Calculated properties

vdW-DF-cx run on cubic PtAg3 [Pm-3m], magnesium atom occupying a silver lattice site, substituted fraction x = 1/24 (remark: doubtful: it includes the strain energy of another functional's geometry) finished: energy of substitution = -1.55 eV
BEEF-vdW run on blue gold (AuIn2), mercury atom occupying an indium lattice site, substituted fraction x = 1/16 finished: energy of substitution = 0.46 eV
r2SCAN+rVV10 run on 4H-SnS2 [P63mc], Cr substituting for Sn, 1 in 8 finished: energy of substitution = -0.11 eV
DFT-r2SCAN run on trigonal Nb2TiSiC4 [P3m1], vanadium atom occupying a niobium lattice site (site 2 of 2), substituted fraction x = 1/8 finished: energy of substitution = 0.02 eV
r2SCAN+rVV10 run on rhombohedral MoNiAl10 [R-3], manganese atom occupying a nickel lattice site, substituted fraction x = 1/4 finished: energy of substitution = -0.35 eV
r2SCAN+SOC run on triclinic BeHg3S4 [P1], antimony atom occupying a mercury lattice site (site 3 of 3), substituted fraction x = 1/12 (remark: doubtful: it includes the strain energy of another functional's geometry) finished: energy of substitution = 1.51 eV
DFT-PBEsol run on orthorhombic Sr2CuO3 (distrontium cuprate) [Immm], palladium atom occupying a copper lattice site, substituted fraction x = 1/5 finished: energy of substitution = 0.00 eV
SevenNet-l3i5 (machine-learned potential) run on trigonal HfTaSnSe6 [P3m1], bismuth atom occupying a tin lattice site, substituted fraction x = 1/4 (remark: doubtful: it includes the strain energy of another functional's geometry) finished: energy of substitution = 0.61 eV